Crystal  Symmetry  Method  Remark  Formation energy [eV/atom]
LaNiCoSn2  #129  vdW-DF  doubtful: it includes the strain energy of another functional's geometry  -0.31
LuAgO2  P63/mmc  BEEF-vdW  -  -2.34
zircon lutetium orthovanadate  -  PBEsol  -  -3.07
PbIn2O4  Fd-3m  r2SCAN+D3(BJ)  doubtful: it includes the strain energy of another functional's geometry  -1.69
MnPd3Cu4  #71  LDA  doubtful: it includes the strain energy of another functional's geometry  -0.04
HfSnS2Se2  #12  r2SCAN+rVV10  -  -1.03
CsDyO2  #166  PBEsol  -  -2.66
Hf2Fe2RhPdAl2  #115  mBEEF  doubtful: it includes the strain energy of another functional's geometry  -0.75
Ni3Si4  #12  SevenNet-l3i5 (machine-learned potential)  -  -0.43
SnVS3Se  Pm  HSE06  doubtful: it includes the strain energy of another functional's geometry  -0.63
lead manganese tungstate  #225  BLYP  doubtful: it includes the strain energy of another functional's geometry  -1.72
Cd2AlIn3S8  R-3m  PBEsol+D3(BJ)  doubtful: it includes the strain energy of another functional's geometry  -0.80
cadmium hexafluorozirconate  #67  r2SCAN  -  -3.46
SrPd2CdAl  #119  TM  -  -0.43
Hf2Te  #63  PET-OMat-S (machine-learned potential)  -  -0.29
MgCa  Pm-3m  RPA@r2SCAN  -  -0.06